Computed values

Q: What does r2SCAN give for rhombohedral Al3 Co4 Ge1 (R-3m, No. 166)?
A: The rigidity modulus is 116 GPa and the Young modulus is 289 GPa.

Q: What does r2SCANh give for Ag16Ga7Al8AsS32 (I-4)?
A: The formation energy per atom is -0.8 eV per atom.

Q: What does r2SCAN+rVV10 give for rhombohedral In1 Nb1 O3 (R-3, No. 148)?
A: The formation energy per atom is -2.3 eV per atom.

Task: estimate the r2SCAN result for Cs2Pd2Hg (R-3m) (remark: the magnetic order is undecided).
Answer: magnetic moment 0.1 Bohr magnetons per atom

Task: estimate the r2SCAN+U result for orthorhombic HoMnO<sub>3</sub> (remark: 4f moments left out).
Answer: max. atomic moment 3.34 Bohr magnetons, saturation magnetization 0.83 T and ferromagnetic stabilization energy relative to the lowest competing magnetic order 4 meV per magnetic atom

Q: What does r2SCAN give for trigonal B1 Hf3 N2 (P-3m1, No. 164)?
A: The magnetic moment is 0.0 Bohr magnetons per atom.

Q: What does r2SCAN give for monoclinic Cd3 Ge1 K2 P4 (Cm, No. 8)?
A: The bulk modulus K is 38 GPa.

Task: estimate the r2SCAN result for SrNi10As6 (Pnma).
Answer: formation energy per atom -0.4 eV per atom